Computed values

According to r²SCAN+rVV10, the reaction Si2H5* → SiH2* + SiH3* (decomposition of an adsorbed fragment; the group's SiH3 moves to a surface Ge atom that is three or more bonds from its site, and its Si atom bonds to a surface Ge atom that is two bonds from its site) at the two atoms of one dimer (Ge-Si2H5 and Ge-H) on otherwise clean silicon (001)-(2×1) surface whose top atomic layer is germanium (A = 2.36 nm² per surface cell) (remark: a state with two lone dangling bonds may have a lower, spin-polarized form) has a Si–Ge bond distance in the final state (FS) for the shorter of the two new bonds of 2.38 angstrom and a bond length d_Si–Ge in the reaction product (longer of two new bonds) of 2.44 angstrom.